{"formula": "PtNiSi2", "sg": "Pmc21", "case": "(010) surface, 17.6 Å film", "xc": "PBE", "average DOS within approximately ±0.2 eV of the Fermi level [states/eV per atom]": 0.443}